Simulation summary

Calculations on Rh4As4Te3Se (#146) with PBEsol yield a compression modulus of 140 GPa. Calculations on InGa2P2Sb (#8) with PET-OMAD-S (machine-learned potential) yield a compression modulus of 62 GPa. Calculations on Ni5Pd3B4 (#8) with MACE-MPA-0 (machine-learned potential) yield a compression modulus of 186 GPa. With PBEsol, we obtain for Zr3Ti2NbN6 (#156) a compression modulus of 285 GPa. With SevenNet-0 (machine-learned potential), we obtain for SrLaIr2Ga2 (#164) a compression modulus of 76 GPa. Calculations on TiV2MoSi2 (Pm) with PET-OMAD-S (machine-learned potential) yield a compression modulus of 172 GPa. With PET-MAD-S 1.6 (machine-learned potential), we obtain for Ca2N2S (C2/c) a compression modulus of 58 GPa. Calculations on HgZnS2 (Pna21) with Stillinger-Weber (force field) yield a compression modulus of 70 GPa. With rev-vdW-DF2, we obtain for Cr3TeSe8 (#164) a compression modulus of 46 GPa. Calculations on Ba4O3 (#215) with r²SCAN yield a compression modulus of 34 GPa. Calculations on CsRb2Ag3As2 (#166) with PBEsol yield a compression modulus of 24 GPa. With PBEsol, we obtain for RbNbI6 (R-3) a compression modulus of 11 GPa. Calculations on Sc3Pt2Ag3 (P-62m) with MACE-MPA-0 (machine-learned potential) yield a compression modulus of 80 GPa. With r²SCAN, we obtain for Ag2ZnSnS4 (I-42m) a compression modulus of 62 GPa. With PET-MAD-S 1.6+D3(BJ) (machine-learned potential), we obtain for ScAgSe2 (#164) a compression modulus of 71 GPa. With PET-OMat-S (machine-learned potential), we obtain for Ti4FeCoIn2 (P-1) a compression modulus of 97 GPa. With MACE-MPA-0 (machine-learned potential), we obtain for Ti3WAl2C2 (P3m1) a compression modulus of 173 GPa. With r²SCAN, we obtain for Ba2SrBi2 (#164) a compression modulus of 26 GPa. Calculations on Ba2ScO4 (#139) with MACE-MPA-0 (machine-learned potential) yield a compression modulus of 85 GPa. With PET-MAD-S 1.6 (machine-learned potential), we obtain for Pd2Au8Al (#12) a compression modulus of 123 GPa. With MACE-MPA-0 (machine-learned potential), we obtain for KRb4AuO2Te (#123) a compression modulus of 23 GPa. With PBEsol, we obtain for CrMoPt2Ni12 (#65) a compression modulus of 240 GPa. With PBEsol, we obtain for Zn4Se2STe (#121) a compression modulus of 65 GPa. Calculations on Pd3Au3Ag (#176) with PBEsol yield a compression modulus of 176 GPa.